Calculated properties

At the PBEsol level, TaAu [P4/nmm] (on the lattice of TaPt) shows a lowest optical phonon at the zone centre (negative if imaginary) of 105.4 cm⁻¹.

At the PBEsol level, EuIrGe2 [R-3m] shows a magnetic moment of 1.67 μB/atom.

At the HSE06 level, Zr3S4Te2 [P-3m1] (at 3 GPa) shows a computed band gap of 0.00 eV.

At the r2SCAN level, Ca3BAsO3 [P6_3/mmc] shows a lowest optical phonon at the zone centre (negative if imaginary) of 81.96 cm⁻¹, a mean electronic relative permittivity of 4.744, a long-wavelength refractive index (mean over directions) of 2.178 and a birefringence (extraordinary less ordinary index) of -0.124.

According to HSEsol, MnFeZn4 [P4/mmm] has a computed band gap of 0.00 eV.

According to PBEsol+D3(BJ), ZnCdH2O2F2 [Pm] has a computed band gap of 2.10 eV.

According to LDA, Cu2B2STe3 [C2] has a hole mass (harmonic mean over directions) of 0.222 m_e.

According to optB88-vdW, ZnCdHg2S4 [I-4] has a volume of 25.1 Å³/atom.

According to HSE12s, Ag2ScF5 [Immm] has a computed band gap of 3.92 eV.

At the HSE06 level, Fr2MnI2Cl4 [I4/mmm] (+1% biaxial strain in the (001) plane) shows a largest spin moment on one atom of 3.734 μB, an energy relative to the unstrained cell of -37.80 meV/atom and a mean in-plane stress, positive in tension of 0.267 GPa.

According to r2SCAN, PbSn [R-3m] (-2% uniaxial strain along [1-100]) has a density of states within about 0.2 eV of the Fermi level of 0.161 states/eV per atom, an energy relative to the unstrained cell of 1.938 meV/atom and a uniaxial stress, positive in tension of -0.815 GPa.

At the r2SCAN+SOC level, Cd2SnSiP4 [I-4] (+2.4% biaxial strain in the (110) plane) shows a computed band gap of 1.27 eV.